Computed values

bare Mo(110) versus amorphous Si3N4 with 4.3 NH2 and 4.3 NH per nm², initial uptake of MoCl5 after the inhibitor (dimethylamino)trimethylsilane (100 Pa; a full layer wherever it stays), precursor at 10 Pa / transition-state theory on rev-vdW-DF2//r2SCAN+rVV10 (no better than guessing on published processes) (remark: this method missed its lab check on sticking probabilities; first steps on ideal surfaces, not a film's selectivity; one patch of a glass that a learned potential made; the slab has a lower form; this approach missed its lab check on selectivity; uptake on Mo(110) may be too high; uptake on Si3N4 may be too high) / log10(R_Mo(110)/R_Si3N4) for uptake at 250 °C: 0.0 / log10(R_Mo(110)/R_Si3N4) for uptake at 400 °C: 0.5